Simulation summary

compound, space group, system, theory, remark, ³³S HFC tensor principal component (smallest in magnitude) [MHz], ³³S HFC tensor principal component (intermediate in magnitude) [MHz], ³³S principal hyperfine coupling constant of largest magnitude [MHz]
InGaZnO4, P2/m, "S on O's site, Ga and Zn ordered in rows, charge +3, spin 1/2, on the O site with 3 In and 1 Zn at a mean 2.12 Å, about C1 symmetry, nucleus: S with 1 O at 1.63 Å, 1 Zn at 2.37 Å and 1 In at 2.49 Å, part of the defect and with the most spin", HSE06 hybrid DFT, this charge is never the stable one; the isotropic part lacks core polarization, 21.0, 24.2, 187